Simulation summary

Formula  Space group  Case  measured  Functional  Remark  Result
Sb4Se3Te3  Pm  sheet, 2 layers  -  HSE06@PBE  doubtful  electron affinity 4.01 eV
chalcopyrite MgSiN2  -  (110) surface plane, 4.9 Å film  bulk MgSiN2 (Pna21): band gap = 5.6 eV (X-ray emission and absorption)  HSE06@PBE  -  calculated band gap 3.27 eV
AlN  F-43m  (110) surface, 13.9 Å film  bulk AlN (zinc blende, F-43m): band gap = 5.34 eV (indirect)  DFT-HSE06  -  calculated band gap 3.96 eV
monoclinic Bi2Sb2Se3Te3  No. 6  two-dimensional structure, 2 layers  -  HSE06+D3(BJ)  -  calculated band gap 0.57 eV
Sc4In3N7  C2/m  -  -  DFT-PBE  -  calculated widest gap near the Fermi level 1.426 eV; calculated gap between filled and empty levels 1.426 eV
monoclinic SnGeS2  No. 11  two-dimensional structure, 2 layers  -  rev-vdW-DF2  -  electron effective mass 0.25 electron masses
wurtzite GaAs  No. 186  H_i^{0} center, 36-atom cell  -  DFT-PBEsol  -  largest shift of a host atom 0.472 Å
TiCoNiSi6  I4mm  -  -  DFT (LDA)  -  density of states within about 0.2 eV of the Fermi level 0.334 states/eV per atom; shear modulus (Hill average) 82.37 GPa; Young's modulus (Hill average) 211.6 GPa; elastic constant C11 236.6 GPa; elastic constant C12 110.1 GPa; elastic constant C13 134.6 GPa
hcp Zn  -  (10-10) surface plane, 9.2 Å film  -  DFT-PBE  -  density of states within about 0.4 eV of the Fermi level 0.275 states/eV per atom
CoFe2  -  (010)-cut slab, about 8 Å thick ({110} on the underlying cubic axes), with Ru for the outermost Fe  -  DFT-PBEsol  -  magnetic moment 1.39 μB per atom
trigonal Cd4Mg2SSe5  No. 156  -  -  PET-OMAD-S (machine-learned potential)  -  volume 26.9 Å³ per atom
tetragonal Ti2PbBaO6  No. 107  -  -  DFT-PBEsol  -  lattice constant a 5.556 Å; lattice constant c 8.220 Å